Computed values

| Formula | Symmetry | System | Functional | Remark | Result |
|---|---|---|---|---|---|
| ordered MgTe0.5S0.5 | No. 156 | Dy on the Mg site, Wyckoff 1a (0, 0, 0), at the chemical potential limit that most favors the defect | r2SCAN+rVV10 with HSE06 band edges | further charges may be stable | E_f(q = +1, E_F = E_VBM) -1.13 eV; E_f(q = 0, E_F = E_VBM) 1.12 eV; E_f(q = -1, E_F = E_VBM) 4.23 eV |
| Al4GeO8 | C2/m | Cr on Al's site, site 4i at 0.46 0 0.29, in the growth that favours it most | r2SCAN with HSE06 band edges | - | E_f(q = +3, E_F = E_VBM) -1.71 eV; E_f(q = +2, E_F = E_VBM) -1.65 eV; E_f(q = +1, E_F = E_VBM) -0.88 eV; E_f(q = 0, E_F = E_VBM) 1.94 eV; E_f(q = -1, E_F = E_VBM) 6.54 eV; E_f(q = -2, E_F = E_VBM) 12.89 eV |
| orthorhombic bismuth triselenide | - | native Bi interstitial, at the allowed chemical potentials that minimize its formation energy | r2SCAN+rVV10 with HSE06 band edges | - | E_f(q = +3, E_F = E_VBM) -1.04 eV; E_f(q = +2, E_F = E_VBM) 0.02 eV; E_f(q = +1, E_F = E_VBM) 0.90 eV |
| Ca2Mg2GeSi | P4mm | B on Ge's site, in the growth that favours it most | r2SCAN with HSE06 band edges | - | E_f(q = 0, E_F = E_VBM) 1.83 eV; E_f(q = -1, E_F = E_VBM) 1.84 eV |
| Sr2ZnP2 | No. 72 | Zn on the P site, at the allowed chemical potentials that minimize its formation energy | r2SCAN+rVV10 with HSE06 band edges | - | E_f(q = +3, E_F = E_VBM) 0.38 eV; E_f(q = +2, E_F = E_VBM) 0.50 eV; E_f(q = +1, E_F = E_VBM) 0.97 eV; E_f(q = -1, E_F = E_VBM) 3.10 eV; E_f(q = -2, E_F = E_VBM) 4.60 eV |
| SrZr(PO4)2 | No. 2 | Zr on the Sr site, at the allowed chemical potentials that minimize its formation energy | r2SCAN with HSE06 band edges | further charges may be stable | E_f(q = +2, E_F = E_VBM) -4.90 eV; E_f(q = +1, E_F = E_VBM) -0.72 eV; E_f(q = 0, E_F = E_VBM) 4.64 eV |
| RbTiO(PO4) | Pna21 | Cl on O's site, site 4a at 0.22 0.55 0.68, in the growth that favours it most | r2SCAN with HSE06 band edges | - | E_f(q = +1, E_F = E_VBM) -2.50 eV; E_f(q = 0, E_F = E_VBM) 1.37 eV; E_f(q = -1, E_F = E_VBM) 6.94 eV |
| Ag2Cd3P10 | No. 160 | N on the P site, 9b site (0.18, 0.82, 0.24), under growth conditions most favorable to the defect | r2SCAN with HSE06 band edges | - | E_f(q = +2, E_F = E_VBM) 2.43 eV; E_f(q = 0, E_F = E_VBM) 1.63 eV; E_f(q = -1, E_F = E_VBM) 3.42 eV; E_f(q = -2, E_F = E_VBM) 5.41 eV |